amorphous In-Ga-Zn-O (In:Ga:Zn = 5:1:6), O atom (bonded to 2 In and 2 Zn; 2.83 Å from the defect) at an O vacancy (charge 0; the missing O was bonded to 4 Zn; nearest metals Zn at 1.5 Å, Zn at 1.6 Å, Zn at 1.7 Å, Zn at 2.9 Å and Zn at 3.2 Å); LAK on r²SCAN geometries (remark: such values missed their lab check; a learned potential made the glass); ¹⁷O NMR quadrupolar coupling parameter C_Q 2.02 MHz
amorphous In-Zn oxide (In:Zn = 5:1), O atom (of a hydroxyl; neighbours Zn at 2.01 Å (which has 4 O), In at 2.08 Å (5 O), Zn at 2.30 Å (5 O); H at 1.000 Å; 1.0 Å from the defect) at interstitial H (charge -1; as a hydroxyl; nearest metals Zn at 2.5 Å, Zn at 2.6 Å, In at 2.7 Å, In at 2.7 Å and In at 2.8 Å); r²SCAN (remark: such values missed their lab check; a learned potential made the glass; it may ionize in a larger cell; metals trap two of the electrons, and in HSE06 such forms are almost never as stable as charge +1); ¹⁷O NMR quadrupolar coupling parameter C_Q -4.34 MHz; electric-field-gradient (EFG) asymmetry η 0.74
amorphous In-Zn oxide (In:Zn = 2:1), O atom (neighbours Zn at 1.87 Å (which has 4 O), Zn at 1.90 Å (4 O), Zn at 1.92 Å (4 O); 3.44 Å from the defect) at an O vacancy holding one H (charge -1; as H on metal; the missing O was bonded to 3 In; nearest metals In at 1.8 Å, In at 2.0 Å, In at 3.0 Å, In at 3.5 Å and Zn at 3.5 Å); r²SCAN (remark: such values missed their lab check; a learned potential made the glass; it may ionize in a larger cell; metals trap two of the electrons, and in HSE06 such forms are almost never as stable as charge +1; includes a lasting rearrangement of the glass); ¹⁷O NMR quadrupolar coupling parameter C_Q 4.45 MHz; electric-field-gradient (EFG) asymmetry η 0.63
amorphous ternary oxide containing gallium and zinc in a mole ratio of 5 to 1, O atom (bonded to 2 Ga and 1 Zn; 2.60 Å from the defect) at interstitial H (charge +1; as a hydroxyl; nearest metals Ga at 2.4 Å, Zn at 2.6 Å, Ga at 2.6 Å, Zn at 3.1 Å and Ga at 3.1 Å); HSE06 on r²SCAN geometries (remark: such values missed their lab check; a learned potential made the glass; includes a lasting rearrangement of the glass); ¹⁷O NMR quadrupolar coupling parameter C_Q 4.93 MHz
amorphous ternary oxide containing gallium and zinc in a mole ratio of 2 to 1, O atom (bonded to 2 Ga and 1 Zn at 1.83 to 1.99 Å), melt-quench model no. 6, without defects; LAK on r²SCAN geometries (remark: such values missed their lab check; a learned potential made the glass); ¹⁷O NMR quadrupolar coupling parameter C_Q 5.53 MHz
non-crystalline Ga2O3, O atom (bonded to 4 Ga at 1.92 to 2.29 Å), melt-quench model no. 7, without defects; r²SCAN with semicore states (remark: such values missed their lab check; a learned potential made the glass); ¹⁷O NMR quadrupolar coupling parameter C_Q 4.00 MHz
amorphous ternary oxide containing indium and gallium in a mole ratio of 1 to 5, O atom (bonded to 1 In and 2 Ga; 3.80 Å from the defect) at interstitial H (charge +1; as a hydroxyl; nearest metals Ga at 2.2 Å, Ga at 2.5 Å, In at 2.6 Å, Ga at 2.8 Å and Ga at 3.0 Å); r²SCAN (remark: such values missed their lab check; a learned potential made the glass); ¹⁷O NMR quadrupolar coupling parameter C_Q 6.85 MHz; electric-field-gradient (EFG) asymmetry η 0.28
amorphous In-Ga-Zn-O (In:Ga:Zn = 4:2:3), O atom (neighbours Ga at 1.91 Å (which has 4 O), Zn at 2.00 Å (3 O), In at 2.13 Å (5 O); 2.35 Å from the defect) at an O vacancy with one H 3.7 Å away (charge -1; as H on metal; the missing O was bonded to 1 In, 1 Ga and 2 Zn; the metals nearest to the vacant site are Zn at 1.6 Å, In at 2.0 Å, In at 2.2 Å, Zn at 2.3 Å and Ga at 3.0 Å); LAK on r²SCAN geometries (remark: such values missed their lab check; a learned potential made the glass; it may ionize in a larger cell; metals trap two of the electrons, and in HSE06 such forms are almost never as stable as charge +1); ¹⁷O NMR quadrupolar coupling parameter C_Q 4.62 MHz; electric-field-gradient (EFG) asymmetry η 0.66
amorphous ternary oxide containing indium and zinc in a mole ratio of 1 to 5, O atom (bonded to 2 In and 2 Zn at 2.00 to 2.26 Å), melt-quench model no. 4, without defects; r²SCAN with semicore states (remark: such values missed their lab check; a learned potential made the glass); ¹⁷O NMR quadrupolar coupling parameter C_Q -2.68 MHz
amorphous In-Ga-Zn-O (In:Ga:Zn = 2:3:1), O atom (bonded to 2 Ga and 1 Zn; to 1 In, 1 Ga and 1 Zn without the defect; 3.40 Å from the defect) at an O vacancy with one H 3.9 Å away (charge -1; as H on metal; the missing O was bonded to 1 In, 2 Ga and 1 Zn; the metals nearest to the vacant site are Zn at 1.5 Å, Ga at 1.8 Å, Ga at 2.1 Å, Zn at 2.6 Å and In at 3.6 Å); LAK on r²SCAN geometries (remark: such values missed their lab check; a learned potential made the glass; metals trap two of the electrons, and in HSE06 such forms are almost never as stable as charge +1); ¹⁷O NMR quadrupolar coupling parameter C_Q 4.71 MHz
amorphous In2O3, O atom (bonded to 4 In at 2.09 to 2.39 Å), defect-free, quenched sample 5; LAK on r²SCAN geometries (remark: such values missed their lab check; a learned potential made the glass); ¹⁷O NMR quadrupolar coupling parameter C_Q 3.45 MHz
amorphous ternary oxide containing indium and gallium in a mole ratio of 3 to 1, O atom (bonded to 2 In and 1 Ga; to 2 In and 2 Ga without the defect; 3.59 Å from the defect) at interstitial H (charge -1; as a hydroxyl; nearest metals Ga at 2.4 Å, In at 2.6 Å, In at 2.7 Å, In at 2.8 Å and In at 2.9 Å); HSE06 on r²SCAN geometries (remark: such values missed their lab check; a learned potential made the glass; metals trap two of the electrons, and in HSE06 such forms are almost never as stable as charge +1; includes a lasting rearrangement of the glass); ¹⁷O NMR quadrupolar coupling parameter C_Q 3.93 MHz
a-InGaZnO4 (cooling rate 3 K/ps), O atom (bonded to 1 In, 1 Ga and 2 Zn; 2.54 Å from the defect) at an O vacancy (charge +2; the missing O was bonded to 2 Ga and 2 Zn; nearest metals Ga at 2.1 Å, Zn at 2.2 Å, Zn at 2.3 Å, Ga at 2.4 Å and In at 3.4 Å); HSE06 on r²SCAN geometries (remark: such values missed their lab check; a learned potential made the glass); ¹⁷O NMR quadrupolar coupling parameter C_Q 0.91 MHz
amorphous ternary oxide containing indium and gallium in a mole ratio of 1 to 2, O atom (bonded to 3 Ga; 2.86 Å from the defect) at an O vacancy holding one H (charge +1; as H on metal; the missing O was bonded to 2 In and 1 Ga; nearest metals Ga at 1.7 Å, In at 2.1 Å, In at 2.3 Å, Ga at 3.4 Å and Ga at 3.5 Å); r²SCAN (remark: such values missed their lab check; a learned potential made the glass); ¹⁷O NMR quadrupolar coupling parameter C_Q 6.05 MHz; electric-field-gradient (EFG) asymmetry η 0.22
amorphous ternary oxide containing gallium and zinc in a mole ratio of 1 to 1, O atom (bonded to 1 Ga and 2 Zn; 3.03 Å from the defect) at an O vacancy holding one H (charge -1; as H on metal; the missing O was bonded to 2 Ga and 1 Zn; nearest metals Ga at 1.9 Å, Zn at 2.1 Å, Ga at 2.6 Å, Zn at 3.0 Å and Zn at 3.1 Å); LAK on r²SCAN geometries (remark: such values missed their lab check; a learned potential made the glass; metals trap two of the electrons); ¹⁷O NMR quadrupolar coupling parameter C_Q 5.39 MHz
amorphous In-Ga-Zn oxide (In:Ga:Zn = 1:3:2), O atom (bonded to 1 In and 2 Ga at 1.84 to 2.18 Å), defect-free, quenched sample 6; LAK on r²SCAN geometries (remark: such values missed their lab check; a learned potential made the glass); ¹⁷O NMR quadrupolar coupling parameter C_Q -3.47 MHz
amorphous In-Ga-Zn-O (In:Ga:Zn = 3:2:1), O atom (bonded to 2 In and 1 Ga; 3.00 Å from the defect) at an O vacancy holding one H (charge +1; as H on metal; the missing O was bonded to 3 In and 1 Ga; nearest metals In at 2.1 Å, In at 2.3 Å, In at 2.3 Å, Ga at 2.4 Å and Ga at 3.7 Å); HSE06 on r²SCAN geometries (remark: such values missed their lab check; a learned potential made the glass); ¹⁷O NMR quadrupolar coupling parameter C_Q 5.42 MHz
amorphous In-Ga-Zn-O (In:Ga:Zn = 2:1:3), O atom (bonded to 3 In and 1 Zn; 3.24 Å from the defect) at interstitial H (charge -1; as H on metal; nearest metals Zn at 1.9 Å, In at 1.9 Å, Zn at 2.1 Å, Zn at 2.2 Å and In at 3.4 Å); LAK on r²SCAN geometries (remark: such values missed their lab check; a learned potential made the glass; usually not the lowest form at this charge; includes a lasting rearrangement of the glass); ¹⁷O NMR quadrupolar coupling parameter C_Q -0.95 MHz
amorphous In-Ga-Zn-O (In:Ga:Zn = 4:1:1), O atom (bonded to 2 In, 1 Ga and 1 Zn at 1.85 to 2.39 Å), melt-quench model no. 5, without defects; LAK on r²SCAN geometries (remark: such values missed their lab check; a learned potential made the glass); ¹⁷O NMR quadrupolar coupling parameter C_Q 3.70 MHz
amorphous In-Ga-Zn-O (In:Ga:Zn = 1:4:1), O atom (bonded to 2 Ga and 1 Zn; 3.80 Å from the defect) at interstitial H (charge +1; as a hydroxyl; nearest metals Zn at 2.5 Å, Ga at 2.6 Å, In at 2.6 Å, Ga at 2.8 Å and Ga at 2.8 Å); r²SCAN (remark: such values missed their lab check; a learned potential made the glass; includes a lasting rearrangement of the glass); ¹⁷O NMR quadrupolar coupling parameter C_Q 5.30 MHz; electric-field-gradient (EFG) asymmetry η 0.51
amorphous In-Ga-Zn-O (In:Ga:Zn = 1:2:1), O atom (bonded to 2 Ga and 1 Zn; 2.79 Å from the defect) at interstitial H (charge +1; as a hydroxyl; nearest metals Zn at 2.4 Å, Ga at 2.5 Å, In at 2.7 Å, Zn at 2.8 Å and Zn at 2.9 Å); HSE06 on r²SCAN geometries (remark: such values missed their lab check; a learned potential made the glass); ¹⁷O NMR quadrupolar coupling parameter C_Q 4.49 MHz
amorphous In-Ga-Zn-O (In:Ga:Zn = 3:1:1), O atom (bonded to 3 In; 3.61 Å from the defect) at interstitial H (charge +1; as a hydroxyl; nearest metals In at 2.6 Å, Ga at 2.7 Å, In at 2.7 Å, In at 2.9 Å and In at 3.0 Å); r²SCAN (remark: such values missed their lab check; a learned potential made the glass); ¹⁷O NMR quadrupolar coupling parameter C_Q 5.55 MHz; electric-field-gradient (EFG) asymmetry η 0.21
amorphous In-Ga-Zn-O (In:Ga:Zn = 2:1:2), O atom (bonded to 3 In and 1 Zn at 1.97 to 2.23 Å), melt-quench model no. 6, without defects; r²SCAN with semicore states (remark: such values missed their lab check; a learned potential made the glass; the sign means little, as η is near 1); ¹⁷O NMR quadrupolar coupling parameter C_Q -1.83 MHz
amorphous ternary oxide containing indium and gallium in a mole ratio of 2 to 1, O atom (bonded to 3 In and 1 Ga at 1.89 to 2.46 Å), melt-quench model no. 4, without defects; r²SCAN with semicore states (remark: such values missed their lab check; a learned potential made the glass); ¹⁷O NMR quadrupolar coupling parameter C_Q 2.93 MHz